DFT results

PBEsol+DMFT gives Br6 Mn1 Rb4 [R-3c] a largest persistent d-electron local moment in the paramagnet of 4.882 μB and a maximum equal-time d-shell moment of 4.894 μB.

PBEsol+DMFT predicts that a neutral molybdenum-site vacancy in Al1 Mo1 Ni6 [P4/mmm] (cell size N<sub>atoms</sub> = 32) has a largest persistent d-electron local moment in the paramagnet of 0.099 μB and a maximum equal-time d-shell moment of 1.782 μB.

PBEsol+DMFT gives Ga1 Rh1 Ti1 V1(110) [F-43m] (6.5 Å slab) a largest persistent d-electron local moment in the paramagnet of 2.736 μB and a maximum equal-time d-shell moment of 3.084 μB.

PBEsol+DMFT gives the (100) surface of SrPdNiSb2 [P4/nmm] (6.8 Å film) a largest persistent d-electron local moment in the paramagnet of 0.144 μB, a maximum equal-time d-shell moment of 0.990 μB and a m*/m<sub>band</sub> of 1.213.

PBEsol+DMFT predicts that Co2 Dy1 Ge2 [I4/mmm] has a largest persistent d-electron local moment in the paramagnet of 0.200 μB, a maximum equal-time d-shell moment of 1.409 μB and a m*/m<sub>band</sub> of 1.326.

PBEsol+DMFT predicts that SrMoNiP2 [I-4m2] has a largest persistent d-electron local moment in the paramagnet of 0.153 μB, a maximum equal-time d-shell moment of 1.739 μB and a m*/m<sub>band</sub> of 1.130.

PBEsol+DMFT gives Fe1 Pb2 [I4/mcm] a largest persistent d-electron local moment in the paramagnet of 2.430 μB and a maximum equal-time d-shell moment of 2.659 μB.

PBEsol+DMFT predicts that Fe1 Pd1 Pt1 V1(100) [I-4m2] (3.8 Å slab) has a largest persistent d-electron local moment in the paramagnet of 2.831 μB and a maximum equal-time d-shell moment of 2.941 μB.

PBEsol+DMFT predicts that a neutral Cu interstitial in CuMn5S8 [F-43m] (28-atom cell) has a largest persistent d-electron local moment in the paramagnet of 3.589 μB and a maximum equal-time d-shell moment of 3.768 μB.

PBEsol+DMFT gives the (110) surface of TiCo2Si [Fm-3m] (6.0 Å film) a largest persistent d-electron local moment in the paramagnet of 0.254 μB, a maximum equal-time d-shell moment of 1.593 μB and a m*/m<sub>band</sub> of 1.397.

PBEsol+DMFT predicts that nitrogen-site carbon (site 3 of 6) in Cr1 N6 Ti1 Zr4 [P3m1] (1-in-24 replacement) has a largest persistent d-electron local moment in the paramagnet of 1.975 μB and a maximum equal-time d-shell moment of 2.478 μB.

PBEsol+DMFT gives zirconium-site palladium in zircon (ZrSiO<sub>4</sub>) (1-in-6 replacement) a largest persistent d-electron local moment in the paramagnet of 0.000 μB and a maximum equal-time d-shell moment of 1.113 μB.

PBEsol+DMFT gives Au substituting for Cu (5-fold site) in Sr2MnCu3As4 [P-4m2] (16.7% Au) (remark: not the ground state) a largest persistent d-electron local moment in the paramagnet of 3.926 μB and a maximum equal-time d-shell moment of 4.013 μB.

PBEsol+DMFT gives Ga1 Mo1 Ni14 [P4/mmm] a largest persistent d-electron local moment in the paramagnet of 0.409 μB and a maximum equal-time d-shell moment of 1.784 μB.

PBEsol+DMFT gives B substituting for C in NiC4N6 [P42/mnm] (1 in 16) a largest persistent d-electron local moment in the paramagnet of 1.771 μB and a maximum equal-time d-shell moment of 1.845 μB.

PBEsol+DMFT predicts that nickel-site silver in Al4 Co1 Ir2 Ni1 [P4/mmm] (1-in-4 replacement) has a largest persistent d-electron local moment in the paramagnet of 0.353 μB and a maximum equal-time d-shell moment of 1.365 μB.